DFT results

## B2 NiSi (Pm-3m)
r2SCAN, for the best-conducting or the mean polarisation results
remark: above a zero of ε1 at 0.87 eV that is too damped to count
first plasmon energy E_p (best-conducting or mean polarisation): 21.81 eV

## Au5Sr7 (C2/m, No. 12)
r2SCAN+rVV10, for the best-conducting or the mean polarisation results
first plasmon energy E_p (best-conducting or mean polarisation): 3.48 eV

## Ti3SnC2 MAX phase (P63/mmc)
r2SCAN, for the best-conducting or the mean polarisation results
remark: above a zero of ε1 at 0.84 eV that is too damped to count
first plasmon energy E_p (best-conducting or mean polarisation): 16.21 eV

## Au2Ca (Imma, No. 74)
r2SCAN+rVV10, for the best-conducting or the mean polarisation results
remark: above a zero of ε1 at 1.68 eV that is too damped to count
first plasmon energy E_p (best-conducting or mean polarisation): 8.23 eV

## Sc3LiO4 (I4/mmm, No. 139)
r2SCAN, for the best-conducting or the mean polarisation results
first plasmon energy E_p (best-conducting or mean polarisation): 3.00 eV

## ZrNbN2 (R-3m)
r2SCAN, for the best-conducting or the mean polarisation results
remark: above a zero of ε1 at 3.66 eV that is too damped to count
first plasmon energy E_p (best-conducting or mean polarisation): 15.59 eV

## Hg4Na6Cs (P-6m2, No. 187)
r2SCAN, for the best-conducting or the mean polarisation results
first plasmon energy E_p (best-conducting or mean polarisation): 3.57 eV

## Rh3Sr4C5 (C2/m, No. 12)
r2SCAN, for the best-conducting or the mean polarisation results
remark: above a zero of ε1 at 1.65 eV that is too damped to count
first plasmon energy E_p (best-conducting or mean polarisation): 11.25 eV

## Ga9Co3Tm2 (Cmcm, No. 63)
r2SCAN, for the best-conducting or the mean polarisation results
remark: above a zero of ε1 at 0.90 eV that is too damped to count
first plasmon energy E_p (best-conducting or mean polarisation): 15.73 eV

## Ni2Zr2P3 (C2/m, No. 12)
r2SCAN, for the best-conducting or the mean polarisation results
remark: above a zero of ε1 at 0.49 eV that is too damped to count
first plasmon energy E_p (best-conducting or mean polarisation): 19.81 eV

## Ni2O3 (nickelic oxide) (R-3c, No. 167)
r2SCAN, for the best-conducting or the mean polarisation results
remark: above a zero of ε1 at 1.50 eV that is too damped to count
first plasmon energy E_p (best-conducting or mean polarisation): 8.09 eV

## Ta3HfSi2 (Fmm2, No. 42)
r2SCAN, for the best-conducting or the mean polarisation results
remark: above a zero of ε1 at 1.45 eV that is too damped to count
first plasmon energy E_p (best-conducting or mean polarisation): 20.63 eV

## Fe3ZrGe2 (P63/mmc, No. 194)
r2SCAN, for the best-conducting or the mean polarisation results
remark: above a zero of ε1 at 1.08 eV that is too damped to count
first plasmon energy E_p (best-conducting or mean polarisation): 17.97 eV

## Al4ZnBa3 (Pmmn, No. 59)
r2SCAN, for the best-conducting or the mean polarisation results
remark: above a zero of ε1 at 0.65 eV that is too damped to count
first plasmon energy E_p (best-conducting or mean polarisation): 10.05 eV

## Nb3B4 (Immm)
r2SCAN, for the best-conducting or the mean polarisation results
remark: above a zero of ε1 at 1.99 eV that is too damped to count
first plasmon energy E_p (best-conducting or mean polarisation): 22.75 eV

## Sn5SbTe4 (I4/mmm)
r2SCAN+rVV10, for the best-conducting or the mean polarisation results
remark: above a zero of ε1 at 0.38 eV that is too damped to count
first plasmon energy E_p (best-conducting or mean polarisation): 14.85 eV